When MgNbVO2F8 in Cm, monoclinic (+1.2% axial strain in the [100] direction) is calculated with rVV10, the volume is 15.2 Å3/atom. When GaSiO3 in P-31m, trigonal is calculated with PBEsol, the CBM effective mass is 0.39 m0. When the magnesium mercury zinc selenide MgHgZnSe3 in P3m1, trigonal ((11-20)-plane biaxial strain: -2%) is calculated with r2SCAN, the lowest zone-center optical phonon frequency (negative if imaginary) is 25.81 1/cm. When the scandium cobalt aluminum germanide Sc3CoAl3Ge2 in P-62m, hexagonal ((10-10)-plane biaxial strain: +1%) is calculated with HSE06, the volume is 17.0 Å3/atom.